Bi4CoS7 [C2/m] | r²SCAN | bulk modulus: 39 GPa
LuBi2O4I [No. 123] | r²SCAN | bulk modulus: 75 GPa
RbLaS2 [R-3m] | r2SCAN+rVV10 | bulk modulus: 42 GPa
Ti3SnO8 [No. 71] | r²SCAN | bulk modulus: 228 GPa